{"compound": "Sr4CoFeN4", "space_group": "P4/mmm", "method": "r²SCAN", "net magnetic moment μ [μB/atom]": 0.00}
{"compound": "BaAu2SnS4", "space_group": "Pban", "method": "r²SCAN", "net magnetic moment μ [μB/atom]": 0.00}